Calculated properties

According to r²SCAN, C54 TiSi2 [Fddd] has a principal component of the electric field gradient at the titanium site of 1.49 ×10²¹ V/m², an EFG asymmetry (Ti) of 0.20, a magnitude of e²qQ/h at the Ti site of 8.89 MHz, a highest Ti NQR frequency of 1.90 MHz, a principal component of the electric field gradient at the silicon site of -3.35 ×10²¹ V/m² and an EFG asymmetry (Si) of 0.13.
According to r²SCAN, MgZn₂Ga [Cmcm, #63] has a principal component of the electric field gradient at the magnesium site of 0.69 ×10²¹ V/m², an EFG asymmetry (Mg) of 0.74, a magnitude of e²qQ/h at the Mg site of 3.33 MHz, a highest Mg NQR frequency of 0.918 MHz, a principal component of the electric field gradient at the zinc site of -2.16 ×10²¹ V/m² and an EFG asymmetry (Zn) of 0.51.
At the r²SCAN level, uranyl metavanadate [Pnma, #62] shows a principal component of the electric field gradient at the uranium site of 91.9 ×10²¹ V/m², an EFG asymmetry (U) of 0.25, a principal component of the electric field gradient at the vanadium site of -2.73 ×10²¹ V/m², an EFG asymmetry (V) of 0.46, a magnitude of e²qQ/h at the V site of 3.43 MHz and a highest V NQR frequency of 0.719 MHz.
At the r2SCAN+rVV10 level, NbBr5 [P-1] shows a principal component of the electric field gradient at the niobium site of -7.85 ×10²¹ V/m², an EFG asymmetry (Nb) of 0.50, a magnitude of e²qQ/h at the Nb site of 60.7 MHz and a highest Nb NQR frequency of 9.91 MHz.
According to r2SCAN+rVV10, TaOIBrCl [C2/m] has a principal component of the electric field gradient at the tantalum site of -70.2 ×10²¹ V/m², an EFG asymmetry (Ta) of 0.18, a magnitude of e²qQ/h at the Ta site of 5382 MHz, a highest Ta NQR frequency of 1149 MHz, a principal component of the electric field gradient at the oxygen site of 0.60 ×10²¹ V/m² and an EFG asymmetry (O) of 0.87.
According to r²SCAN, Sc₂Pt₉Ag [P4/mmm, #123] has a principal component of the electric field gradient at the scandium site of -0.32 ×10²¹ V/m², an EFG asymmetry (Sc) of 0.00, a magnitude of e²qQ/h at the Sc site of 1.71 MHz, a highest Sc NQR frequency of 0.367 MHz, a principal component of the electric field gradient at the silver site of 1.75 ×10²¹ V/m² and an EFG asymmetry (Ag) of 0.00.
According to r²SCAN, Zr₅CBi₃ [P6₃/mcm, #193] has a principal component of the electric field gradient at the carbon site of -0.74 ×10²¹ V/m², an EFG asymmetry (C) of 0.00, a principal component of the electric field gradient at the bismuth site of -34.9 ×10²¹ V/m², an EFG asymmetry (Bi) of 0.73, a magnitude of e²qQ/h at the Bi site of 356 MHz and a highest Bi NQR frequency of 56.7 MHz.
At the r²SCAN level, Ti₅Ru₆Sb [Immm, #71] shows a principal component of the electric field gradient at the antimony site of 2.06 ×10²¹ V/m², an EFG asymmetry (Sb) of 0.77, a magnitude of e²qQ/h at the Sb site of 27.1 MHz and a highest Sb NQR frequency of 7.44 MHz.
At the r2SCAN+rVV10 level, Ag3IBr2 [Imm2] shows a principal component of the electric field gradient at the iodine site of -3.37 ×10²¹ V/m², an EFG asymmetry (I) of 0.83, a magnitude of e²qQ/h at the I site of 56.0 MHz, a highest I NQR frequency of 15.2 MHz, a principal component of the electric field gradient at the bromine site of -3.83 ×10²¹ V/m² and an EFG asymmetry (Br) of 0.48.
At the r2SCAN+rVV10 level, MgBi₂ [I4/mmm, #139] shows a principal component of the electric field gradient at the magnesium site of 0.29 ×10²¹ V/m², an EFG asymmetry (Mg) of 0.00, a magnitude of e²qQ/h at the Mg site of 1.40 MHz, a highest Mg NQR frequency of 0.420 MHz, a principal component of the electric field gradient at the bismuth site of 30.1 ×10²¹ V/m² and an EFG asymmetry (Bi) of 0.00.
According to r2SCAN+U+rVV10, KCaMnBr₅ [C2/c, #15] has a principal component of the electric field gradient at the potassium site of 1.88 ×10²¹ V/m², an EFG asymmetry (K) of 0.01, a magnitude of e²qQ/h at the K site of 2.74 MHz, a highest K NQR frequency of 1.37 MHz, a principal component of the electric field gradient at the calcium site of -2.32 ×10²¹ V/m² and an EFG asymmetry (Ca) of 0.21.
According to r²SCAN, Y2ScAgN [P4/mmm] has a principal component of the electric field gradient at the silver site of 9.72 ×10²¹ V/m², an EFG asymmetry (Ag) of 0.00, a principal component of the electric field gradient at the nitrogen site of -1.87 ×10²¹ V/m², an EFG asymmetry (N) of 0.00, a magnitude of e²qQ/h at the N site of 0.925 MHz and a highest N NQR frequency of 0.694 MHz.
At the r²SCAN level, Ca₄MgZnIn₂ [R3̄m, #166] shows a principal component of the electric field gradient at the magnesium site of -0.13 ×10²¹ V/m², an EFG asymmetry (Mg) of 0.00, a magnitude of e²qQ/h at the Mg site of 0.639 MHz, a highest Mg NQR frequency of 0.192 MHz, a principal component of the electric field gradient at the zinc site of 0.72 ×10²¹ V/m² and an EFG asymmetry (Zn) of 0.00.
At the r²SCAN level, AlGe [Cmc2₁, #36] shows a principal component of the electric field gradient at the aluminum site of 2.32 ×10²¹ V/m², an EFG asymmetry (Al) of 0.30, a magnitude of e²qQ/h at the Al site of 8.21 MHz, a highest Al NQR frequency of 2.42 MHz, a principal component of the electric field gradient at the germanium site of 17.5 ×10²¹ V/m² and an EFG asymmetry (Ge) of 0.46.
According to r2SCAN+U, CaNiFeO(PO4)2 [Pnma] has a principal component of the electric field gradient at the calcium site of -2.55 ×10²¹ V/m², an EFG asymmetry (Ca) of 0.72, a magnitude of e²qQ/h at the Ca site of 2.51 MHz, a highest Ca NQR frequency of 0.509 MHz, a principal component of the electric field gradient at the nickel site of -3.85 ×10²¹ V/m² and an EFG asymmetry (Ni) of 0.37.
According to r2SCAN+rVV10, Tl2Se3 [C2/c] has a principal component of the electric field gradient at the thallium site of -11.4 ×10²¹ V/m² and an EFG asymmetry (Tl) of 0.32.